Calculated properties

LiGdSe2 [#166] / GGA-PBEsol / magnetization M 1.75 μB/atom
HfTi3O8 [Cmmm] / GGA-PBEsol / harmonic mean of the directional hole effective masses 2.460 m0
HfTiS2Se2 [#156] / PBE+D3(BJ) / E_f -1.38 eV atom⁻¹
rutile GeO2 [P42/mnm], +2.25% shear strain between [100] and [001] / GGA-PBEsol / average nearest-neighbor distance ⟨d_NN⟩ 1.874 angstrom / shortest center-to-vertex distance in the O coordination polyhedron 1.874 angstrom / longest O–neighbour distance in the first coordination sphere 1.916 angstrom